First-principles data

monoclinic CaAuSi2 in P2_1/m, monoclinic by r2SCAN => electric field gradient Vzz at Au 23.5 ×10²¹ V/m², (Vxx − Vyy)/Vzz at the Au site 0.94
rhombohedral neptunyl difluoride in R-3m, rhombohedral by r2SCAN+rVV10 => neptunium 6d band centre (filled states only, valence band top at zero) -4.35 eV, neptunium 5f band centre (filled states only, valence band top at zero) -2.04 eV, oxygen 2p band centre (filled states only, valence band top at zero) -3.22 eV
HgSn2Bi2 in C2/m by r2SCAN+rVV10 => electric field gradient Vzz at Hg -6.39 ×10²¹ V/m², (Vxx − Vyy)/Vzz at the Hg site 0.59, size of the Hg NMR quadrupolar coupling CQ 59.8 MHz, highest zero-field quadrupole resonance frequency of the Hg nuclei 31.6 MHz
tetragonal Zr6MoAu in I4/mmm, tetragonal by r2SCAN => size of the Au NMR quadrupolar coupling CQ 11.5 MHz, highest zero-field quadrupole resonance frequency of the Au nuclei 5.73 MHz
orthorhombic Sr2IrIn in Amm2, orthorhombic, 193Ir Mössbauer spectrum by r2SCAN => quadrupole splitting (QS) at the Ir site 2.15 mm/s, electric field gradient Vzz at Ir 12.4 ×10²¹ V/m², (Vxx − Vyy)/Vzz at the Ir site 0.89
tetragonal Ga2SiS in I-42d, tetragonal, manganese substituting for gallium (Mn_Ga), at the allowed chemical potentials that minimize its formation energy by r2SCAN with HSE06 band edges (remark: further charges may be stable) => E_form (EF at midgap) 1.28 eV
orthorhombic yttrium oxide fluoride in Pnma, orthorhombic, antisite fluorine on the oxygen sublattice (F_O), at the allowed chemical potentials that minimize its formation energy by r2SCAN with HSE06 band edges (remark: further charges may be stable) => defect formation energy ΔHD,q (q = +1, EF = EV) -4.49 eV, defect formation energy ΔHD,q (q = 0, EF = EV) 0.95 eV, defect formation energy ΔHD,q (q = -1, EF = EV) 6.58 eV
luzonite Ga3AlAs4 in P-43m, cubic, aluminum vacancy (V_Al) by HSE06 => (3+/1+) thermodynamic transition level above the valence band edge 0.37 eV, (3+/1+) thermodynamic transition level below the conduction band edge 1.29 eV
tetragonal (NH4)4HgBr6 in P4/mnc, tetragonal by r2SCAN+rVV10 => electric field gradient Vzz at Hg -38.5 ×10²¹ V/m², (Vxx − Vyy)/Vzz at the Hg site 0.00, size of the Hg NMR quadrupolar coupling CQ 361 MHz, highest zero-field quadrupole resonance frequency of the Hg nuclei 180 MHz
Ni2CuAuZn4 in R-3m by r2SCAN => electric field gradient Vzz at Au -0.56 ×10²¹ V/m²
monoclinic Fe2SnI8 in C2/m, monoclinic by r2SCAN with spin–orbit coupling => Fe orbital moment for magnetization along [0.15 0 1] 0.131 Bohr magnetons
(BixAs1−x)2Te3 (x = 0.3665) in R-3m, rhombohedral, random solid solution by HSE06 => theoretical band-gap energy 0.87 eV
orthorhombic ZnInAlO4 in Cmcm, orthorhombic, silicon substituting for aluminum (Si_Al), at the allowed chemical potentials that minimize its formation energy by r2SCAN with HSE06 band edges => defect formation energy ΔHD,q (q = 0, EF = EV) 0.31 eV
tetragonal Ti4MnCo5 in P4/mmm, tetragonal by r2SCAN with spin–orbit coupling => orbital contribution to the Mn magnetic moment with spins oriented along the c axis 0.010 Bohr magnetons, orbital moment of Mn for a-axis magnetisation 0.013 Bohr magnetons
monoclinic manganese aluminum germanide in Cm, monoclinic by r2SCAN with spin–orbit coupling => anisotropy constant K 0.35 MJ/m³, E_MAE 0.094 meV per magnetic atom; vs expt.: MnAlGe (tetragonal, P4/nmm): magnetic anisotropy constant 0.65 MJ/m³
double perovskite La2CoFeO6 in P21/c by HSE06 => highest Fe on-site moment magnitude within atom-centered spheres 3.98 Bohr magnetons, highest Co on-site moment magnitude within atom-centered spheres 0.16 Bohr magnetons